Calculations on the reaction B2H6 → B2H5* + H* (in which further bonds part too, opening one of the surface's Si-O bonds) on dried a-SiO2 substrate with strained Si exposed at the surface and free OH at 1.4 groups/nm² (in-plane cell area 1.45 nm²) with r²SCAN+rVV10 (remark: one patch of a glass that a learned potential made; the slab has a lower form) yield a B-O distance at the transition state (a bond that the reaction forms) of 1.84 Å, a H-Si distance at the transition state (a bond that the reaction forms) of 1.68 Å, a B-H distance at the transition state (a bond that the reaction breaks) of 1.26 Å, a O-Si distance at the transition state (a bond that the reaction breaks) of 1.82 Å, a lower bound on the transition state's imaginary frequency of 318 cm-1 and a zero-point correction to the transition-state energy (relative to the separated reactants) of 0.02 eV.